Calculated properties

formula	symmetry	method	result
MgMn₄Ta₄Nb₄O₂₄	No. 3	hybrid DFT (HSE06)	calculated band gap 1.29 eV
ZrV4Mn5	P4/mmm	DFT (r2SCAN)	formation energy -0.19 eV per atom